Task: estimate the HISS result for In2Al3P4Sb(010) surface (Cm, No. 8) (6.1 Å thick) (remark: doubtful: it includes the strain energy of another functional's geometry).
Answer: surface energy 0.86 J/m2

Task: estimate the PBEsol result for Cs2UBr6(111) surface (Fm-3m, No. 225) (19.1 Å thick).
Answer: surface energy 0.04 J/m2

Task: estimate the r2SCAN+D3(BJ)-ATM result for NbRuCu(110) surface (I4mm, No. 107) (9.1 Å thick).
Answer: surface energy 2.41 J/m2

Q: What does HSE12s+SOC give for Ba2MgF6(100) surface (I4/mmm, No. 139) (8.0 Å thick) (remark: doubtful: it includes the strain energy of another functional's geometry)?
A: The surface energy is 0.46 J/m2.

Q: What does PET-MAD-S 1.6 (machine-learned potential) give for the (010) surface of Fr2Tl3I5 (C2/m) (5.1 Å film)?
A: The surface energy is 0.14 J/m2.

Q: What does EAM (force field) give for Ta4Mo(0001) surface (R-3m, No. 166) (4.7 Å thick) (remark: doubtful)?
A: The surface energy is 2.64 J/m2.

Task: estimate the N12 result for the (001) surface of CeRu4Sn6 (I-42m) (14.6 Å film).
Answer: surface energy 1.49 J/m2

Q: What does r2SCAN give for Pb2HfRuO6(100) surface (I4/m, No. 87) (5.6 Å thick) (remark: doubtful: the run may have ended in a false, metastable or unconverged electronic or spin state)?
A: The surface energy is 1.04 J/m2.

Q: What does BEEF-vdW give for K2CuNbSe4(010) surface (Fddd, No. 70) (13.4 Å thick) (remark: doubtful: it includes the strain energy of another functional's geometry)?
A: The surface energy is 0.28 J/m2.

Task: estimate the r2SCAN result for the (010) surface of Cd2Hg2STe3 (Cm) (4.5 Å film).
Answer: surface energy 0.17 J/m2

Task: estimate the r2SCAN result for InAuNiSn(010) surface (C2/m, No. 12) (4.1 Å thick).
Answer: surface energy 0.94 J/m2

Q: What does r2SCAN give for the (110) surface of FeCo4Ge (C2/m) (12.6 Å film) (remark: doubtful: it includes the strain energy of another functional's geometry)?
A: The surface energy is 2.21 J/m2.

Q: What does PBEsol give for the (001) surface of Np2Se5 (P42/nmc) (10.3 Å film)?
A: The surface energy is 0.50 J/m2.

Task: estimate the vdW-DF-cx result for the (001) surface of Ta2MoO6 (P42/mnm) (12.8 Å film) (remark: doubtful: it includes the strain energy of another functional's geometry).
Answer: surface energy 2.54 J/m2

Task: estimate the PBEsol result for the (100) surface of LaIrRhAs2 (P4/nmm) (4.3 Å film).
Answer: surface energy 1.07 J/m2

Q: What does r2SCAN give for the (110) surface of MgMnAu2 (P4/mmm) (4.5 Å film)?
A: The surface energy is 1.00 J/m2.

Task: estimate the SG4 result for Ga2STe2(100) surface (Imm2, No. 44) (12.3 Å thick) (remark: doubtful: it includes the strain energy of another functional's geometry).
Answer: surface energy 0.34 J/m2

Q: What does HSE06 give for the (110) surface of W2Cr (I4/mmm) (10.8 Å film) (remark: doubtful: it includes the strain energy of another functional's geometry)?
A: The surface energy is 3.72 J/m2.

Task: estimate the PET-OMAD-S (machine-learned potential) result for the (10-10) surface of TiNbMo4Ru2 (R-3m) (6.4 Å film).
Answer: surface energy 2.78 J/m2

Q: What does PBEsol give for ScCoPtGa(110) surface (F-43m, No. 216) (4.3 Å thick)?
A: The surface energy is 1.40 J/m2.

Task: estimate the r2SCAN result for CsZnI3(001) surface (C2/m, No. 12) (12.3 Å thick).
Answer: surface energy 0.05 J/m2

Q: What does HSE06 give for FeCo5Ga6(001) surface (Immm, No. 71) (6.0 Å thick) (remark: doubtful: it includes the strain energy of another functional's geometry)?
A: The surface energy is 0.41 J/m2.

Task: estimate the r2SCAN+rVV10 result for K2MnCl4Br2(101) surface (I4/mmm, No. 139) (17.0 Å thick) (remark: doubtful: it includes the strain energy of another functional's geometry).
Answer: surface energy 0.16 J/m2

Q: What does PET-OMAD-S (machine-learned potential) give for the (10-11) surface of La6Al7 (R-3m) (9.9 Å film)?
A: The surface energy is 0.87 J/m2.